Calculated properties

At the HSE06 hybrid DFT level, the cubic MgYCu2(110) surface (Fm-3m) (9.3 Å thick film) shows an electronic density of states near the Fermi level (within about 0.2 eV) of 0.605 states/eV per atom.
According to HSE06 hybrid DFT, a neutral Te vacancy (site 1 of 2) in rhombohedral Y8SiBi3Te4 (R-3m) (32-atom cell, chemical potentials of the pure elements) (remark: doubtful: it includes the strain energy of another functional's geometry) has a defect formation enthalpy ΔHf of 4.2 eV.
According to DFT-LDA, the monoclinic In2B2PAs3(010) surface (Cm) (5.6 Å thick film) (remark: doubtful: it includes the strain energy of another functional's geometry) has an E_surf of 0.5 J/m².
At the optB88-vdW level, cubic IrS2 (Pa-3) shows a theoretical Eg of 0.0 eV. In experiments on IrS2 (orthorhombic, Pnma), the optical gap is 0.9 eV (polycrystal, p-type).
According to r2SCAN meta-GGA, Cd substituting for Cu in Mg3Y3PdCuGa (P-6) (25% Cd) has a length of lattice vector a of 7.506 Å, a cell length c of 4.090 Å, an average distance from the impurity site to the 6 nearest atoms of 2.852 Å and a ΔV/V (per-atom volumes) of 1.428 %.
According to SCAN+rVV10, the monoclinic YInGaN3(001) surface (P21) (10.6 Å thick film) has a theoretical minimum direct band gap of 1.539 eV.
According to r2SCAN meta-GGA, a W dopant on a Sn site in L12 Ni3Sn (1 in every 8 substituted) has an electronic density of states near the Fermi level (within about 0.4 eV) of 0.562 states/eV per atom.
At the DFT (PBEsol) level, cubic RhPtGe (F-43m) shows an atomic volume of 16 Å3/atom.
According to HSE06 hybrid DFT, an In dopant on an Al site in rhombohedral VMoMnFeAl (R3m) (1 in every 7 substituted) has an electronic density of states near the Fermi level (within about 0.4 eV) of 0.372 states/eV per atom.
According to r2SCAN meta-GGA, a neutral Sn vacancy (13-fold site) in monoclinic Ca2Au3Sn2 (C2/m) (42-atom supercell) has a mean radial shift ⟨Δr⟩ of the defect's first neighbours (negative if inward) of 0.038 Å and a maximum change in position of a host atom of 0.464 Å.
At the r2SCAN meta-GGA level, Pb substituting for Ta (site 2 of 2) in 6R-TaS2 (R3m) (1 in 8) shows an electronic density of states near the Fermi level (within about 0.4 eV) of 0.402 states/eV per atom.
At the DD-r2SCANH level, SnSiO4 (Cmmm) shows a theoretical largest eigenvalue gap in the neighborhood of the Fermi level of 5.591 eV and a theoretical electronic gap between occupied and empty levels of 5.591 eV.
At the vdW-DF-C09 level, tetragonal Sr2IrPt3Al4 (P-4m2) shows an electronic density of states near the Fermi level (within about 0.4 eV) of 0.474 states/eV per atom.
According to r2SCAN meta-GGA, BaPb2Br3I3 (P-6) has a polycrystalline shear wave velocity of 1.421 km s⁻¹ and a θD^el of 146.0 K.
According to r2SCAN meta-GGA, hexagonal HfWRuC (P-6m2) has a length of lattice vector a of 3.053 Å and a cell length c of 13.66 Å.
At the vdW-DF-C09 level, a Sn dopant on an In site in rhombohedral Au3In3Sb (R-3) (1 in every 12 substituted) shows an electronic density of states near the Fermi level (within about 0.4 eV) of 0.367 states/eV per atom.